Calculated properties

DFT-PBEsol run on CaSrNF (space group R3m) (remark: without LO-TO splitting) finished: highest Γ-point phonon frequency = 453 cm⁻¹
SevenNet-0 (machine-learned potential) run on AlInO₃ (space group R-3) (remark: without LO-TO splitting) finished: highest Γ-point phonon frequency = 642 cm⁻¹
DFT-r2SCAN run on C15 ScAl₂ (space group Fd-3m), +3% biaxial strain in the (001) plane (remark: without LO-TO splitting) finished: highest Γ-point phonon frequency = 439 cm⁻¹
DFT-r2SCAN run on In₂GaSb₂As (space group Imm2) (remark: without LO-TO splitting) finished: highest Γ-point phonon frequency = 226 cm⁻¹